First-principles data

When Ba2AlO3Br [P4/nmm] is calculated with optB88-vdW, the hole mass (harmonic mean over directions) is 1.532 m_e.
When Pb3MoO6 [C2/m] (-3% biaxial strain in the (001) plane) is calculated with r²SCAN, the hole mass (harmonic mean over directions) is 0.584 m_e, the median energy of the optical transitions is 4.667 eV, the energy relative to the unstrained cell is 12.56 meV/atom and the mean in-plane stress, positive in tension is -4.343 GPa.
We ran LDA+U+SOC on monoclinic RbGdSeS [P2/m, No. 10] and found that its hole mass (harmonic mean over directions) is 0.407 m_e, its largest spin moment on one atom is 6.834 μB and its largest orbital moment on one atom, in size is 0.013 μB.
When trigonal AgSc2AlO5 [P3m1, No. 156] is calculated with LDA+U (remark: doubtful), the hole mass (harmonic mean over directions) is 1.634 m_e.
We ran GGA-PBEsol on Ca3YNP2 [Immm] (+1.5% uniaxial strain along [001], other dimensions held) and found that its hole mass (harmonic mean over directions) is 0.259 m_e, its energy relative to the unstrained cell is 2.019 meV/atom and its uniaxial stress, positive in tension is 2.055 GPa.
We ran LDA on rock-salt SrO [Fm-3m] (remark: doubtful) and found that its hole mass (harmonic mean over directions) is 0.814 m_e.
When monoclinic C14H24Si2 [C2/m, No. 12] is calculated with r2SCAN+rVV10 (remark: doubtful), the hole mass (harmonic mean over directions) is 2.716 m_e.
We ran r²SCAN on rhombohedral La6MoO12 [R-3, No. 148] and found that its hole mass (harmonic mean over directions) is 2.811 m_e.
We ran GGA-PBEsol on tetragonal MgCu2TiTe4 [I-42m, No. 121] (remark: doubtful) and found that its hole mass (harmonic mean over directions) is 0.553 m_e.
We ran r2SCAN+D3(BJ)-ATM on C4H20Cl6Ir2O6 [P-1] (-0.8% biaxial strain in the (001) plane) (remark: doubtful) and found that its hole mass (harmonic mean over directions) is 8.108 m_e.
We ran HSE on monoclinic Cs3Tl2GaO6 [C2/m, No. 12] (+1.5% (010) biaxial strain) (remark: doubtful) and found that its hole mass (harmonic mean over directions) is 1.560 m_e.
We ran vdW-DF-C09 on triclinic C10H22MnN4O16P4 [P-1, No. 2] (P = 7.5 GPa) (remark: doubtful) and found that its hole mass (harmonic mean over directions) is 8.117 m_e.
We ran SCAN on GaBN2 [R3m] and found that its hole mass (harmonic mean over directions) is 0.558 m_e.
When monoclinic Hg3HfSe2Br6 [P21/c, No. 14] (strained +3.38% in shear between [100] and [010]) is calculated with GGA-PBEsol, the hole mass (harmonic mean over directions) is 1.206 m_e, the energy relative to the unstrained cell is 1.231 meV/atom and the shear stress is 0.417 GPa.
We ran r²SCAN on orthorhombic CaMgTi4O10 [Amm2, No. 38] and found that its hole mass (harmonic mean over directions) is 2.406 m_e.
When thiourea (CH4N2S) [Pnma, No. 62] (P = 6 GPa) is calculated with SG4 (remark: doubtful), the hole mass (harmonic mean over directions) is 0.987 m_e.